compound; case; method; remark; Ea (relative to the adsorbed state) [eV]; transition-state energy relative to the separated reactants [eV]; reverse reaction barrier [eV]; overall barrier height, largest energy difference between any state and a later, higher one [eV]
hydroxylated (101) surface of α-cristobalite SiO2, 4.9 OH nm⁻², all single silanols; "reaction O-SiH2(NHtBu)* + O3 → O-SiH(NHtBu)(OOOH)* (oxidant's insertion; following O-H* + SiH2(NHtBu)2 → O-SiH2(NHtBu)* + tBuNH2; the grafted Si is bonded to one O of the surface), 1.63 nm² cell"; r²SCAN+rVV10; "not checked against measurements; one determinant describes ozone poorly"; 0.10; -0.23; 3.55; 0.10